DFT results

- AgIr₃Ru₂ (space group P4/mmm): vdW-DF2 average DOS within approximately ±0.2 eV of the Fermi level 0.854 states/eV per atom
- V₃MgN (space group Pm3̄m): HISS+SOC (remark: doubtful: the cells may be in different spin or electronic states, so their differences needn't come from the stated change) average DOS within approximately ±0.2 eV of the Fermi level 0.514 states/eV per atom
- Al₃CuNiZnY₃ (space group P6̄): MS2 average DOS within approximately ±0.2 eV of the Fermi level 0.700 states/eV per atom
- TiCuP₂ (space group P4/nmm): MS2 (remark: doubtful: the average over energy may be far from the value at the Fermi level itself, and can even change the other way) average DOS within approximately ±0.2 eV of the Fermi level 0.341 states/eV per atom